## Ba$_{2}$P$_{2}$S$_{6}$ [P2$_{1}$/c], hydrogen in an interstitial position (H$_\text{i}$), under the most favorable growth conditions for the defect
r²SCAN+rVV10 with HSE06 band edges results
E$_{form}$ (E$_{F}$ at midgap): 1.87 eV

## ordered Ba$_{0.5}$Sr$_{0.5}$CuSeF [P4mm], barium-on-strontium antisite defect (Ba$_\text{Sr}$), under the most favorable growth conditions for the defect
r²SCAN with HSE06 band edges results
E$_{form}$ (E$_{F}$ at midgap): 0.19 eV

## CdAl$_{4}$Sb$_{4}$S [R3m], oxygen atom occupying an antimony lattice site (O$_\text{Sb}$), 3a site at x = 0, y = 0, z = 0.95, growth conditions giving the lowest defect formation energy
r²SCAN+rVV10 with HSE06 band edges results
E$_{form}$ (E$_{F}$ at midgap): 3.09 eV

## MoO3 [Pna21], Mo vacancy, in the growth that favours it most
r²SCAN with HSE06 band edges results
remark: further charges may be stable
E$_{form}$ (E$_{F}$ at midgap): 7.05 eV